Task: estimate the r2SCAN meta-GGA result for the Au_Mo defect in MAX-phase Mo2GaC (substitution level 1/16).
Answer: energy of substitution 1.83 eV

Task: estimate the HSE06 hybrid DFT result for the Sn_Al defect (site 3 of 3) in Ag4Al3 in I4mm (substitution level 1/15).
Answer: energy of substitution 0.62 eV

Q: What does r2SCAN+SOC give for the Hf_Sr defect (14-fold site) in Sr3Pd in Cmcm (substitution level 1/18) (remark: doubtful: it includes the strain energy of another functional's geometry)?
A: The energy of substitution is 1.90 eV.

Q: What does r2SCAN+rVV10 give for the Sc_La defect (8-fold site) in monoclinic La2SiO5 (substitution level 1/8)?
A: The energy of substitution is 1.46 eV.